We ran DFT-HSE06 on a substitutional As impurity at the Si site next to interstitial H in 4H-SiC in P6_3mc (4H polytype, charge +1, spin 1/2, on the quasi-cubic site of Si, about Cs symmetry, nucleus: C with 3 Si at 1.89 to 1.90 Å and 1 As at 1.92 Å, 1.92 Å from the atom with the most spin) (remark: this charge is never the stable one) and found that its isotropic ¹³C hyperfine coupling a is 19.8 MHz, its axial ¹³C hyperfine coupling b (A∥ = a + 2b) is 7.55 MHz, its net spin on the atom (in its Voronoi cell) is 0.073 electrons, its net s spin on the atom (in its PAW sphere) is 0.004 electrons and its net p spin on the atom (in its PAW sphere) is 0.035 electrons.